formula	theory	result
surface reaction CH$_{3}$CHC(C)O* + O* ⟶ CH$_{2}$CHC(C)O* + OH* on the Ru(10$\bar{1}$5) slab	rev-vdW-DF2	C-H distance in the transition state (breaking bond) 1.43 Å; H-O distance in the transition state (forming bond) 1.38 Å; magnitude of the transition state's imaginary frequency (rigid slab) 1498 cm-1; net Bader charge on the adsorbate in the transition state -1.66 e; zero-point correction to the forward barrier -0.15 eV
CCHCHO* → CCHCO* + H* on Ir(111)	rev-vdW-DF2	C-H distance in the transition state (breaking bond) 1.46 Å; magnitude of the transition state's imaginary frequency (rigid slab) 437 cm-1; net Bader charge on the adsorbate in the transition state -0.42 e; zero-point correction to the forward barrier -0.15 eV
surface reaction CHCHCHCHCCHC* + O* ⟶ CCHCHCHCCHC* + OH* on the Rh(111) slab	rev-vdW-DF2	C-H distance in the transition state (breaking bond) 1.41 Å; H-O distance in the transition state (forming bond) 1.28 Å; magnitude of the transition state's imaginary frequency (rigid slab) 1699 cm-1; net Bader charge on the adsorbate in the transition state -1.36 e; zero-point correction to the forward barrier -0.15 eV
CH$_{3}$O* → HCHO* + H* on Mo(321)	rev-vdW-DF2	C-H distance in the transition state (breaking bond) 1.57 Å; magnitude of the transition state's imaginary frequency (rigid slab) 940 cm-1; net Bader charge on the adsorbate in the transition state -0.76 e; zero-point correction to the forward barrier -0.16 eV